First-principles data

## Cs2PoI6 (space group I4/m)
optB88-vdW results
remark: doubtful
direction-averaged hole mass m_h (harmonic mean): 0.933 mₑ

## MgCrCl6 (space group R-3)
r²SCAN results
density of states within about 0.2 eV of the Fermi energy: 0.515 states/eV per atom
DOS spin polarization near E_F: 98.83 %
largest atomic spin magnetic moment: 2.470 μB

## InGa3AlSb5 (space group R3m)
r²SCAN results
average volume per atom: 30 Å^3/atom

## Hg3ZnS4 (space group R3m)
r²SCAN results
remark: without LO-TO splitting
highest-frequency Γ mode without LO–TO splitting: 320 cm⁻¹

## In2GaP3 (space group P3m1), (0001) in-plane biaxial strain of -2.25%
GW (G0W0 from PBE) results
calculated E_gap: 1.2 eV

## Al4PAs2Sb (space group P-42m)
GGA-PBEsol results
direction-averaged hole mass m_h (harmonic mean): 0.241 mₑ
shear modulus (VRH average): 37.43 GPa
modulus of elasticity (Hill average): 95.22 GPa
elastic tensor component C11: 103.7 GPa
elastic tensor component C12: 52.34 GPa

## PdNi2Ge4 (space group R-3m)
HSE06 results
remark: without LO-TO splitting
highest-frequency Γ mode without LO–TO splitting: 272 cm⁻¹

## NaSc2BiO6 (space group R3), at p = 8 GPa
HSE06 results
calculated lowest direct bandgap: 3.750 eV

## Ti5S2Se6Te2 (space group P3m1), under biaxial strain of +2% in the (0001) plane, other dimensions fixed
HSE06 results
density of states within about 0.4 eV of the Fermi energy: 0.269 states/eV per atom

## RbMgSbI6 (space group P312), at 6 GPa
BEEF-vdW results
calculated E_gap: 2.3 eV

## MgHg6Te7 (space group R3m), uniaxial strain ε = -1.6% along [0001]
GGA-PBEsol results
frequency of the lowest Γ-point optical mode (negative values denote imaginary frequencies): 12.65 cm⁻¹

## La2Pd2GaAs (space group P-6m2)
PET-OMAD-S (machine-learned potential) results
average volume per atom: 22 Å^3/atom

## wurtzite MgSe
ωB97X results
average volume per atom: 26 Å^3/atom

## Sc2TeSe (space group P-6m2), uniaxial strain ε = +4.5% along [0001]
GGA-PBEsol results
average volume per atom: 22 Å^3/atom

## ScNbO4 (space group Cmc2_1)
GGA-PBEsol results
remark: without LO-TO splitting
highest-frequency Γ mode without LO–TO splitting: 941 cm⁻¹

## LuFCl2 (space group C2/c)
DSH results
calculated lowest direct bandgap: 8.030 eV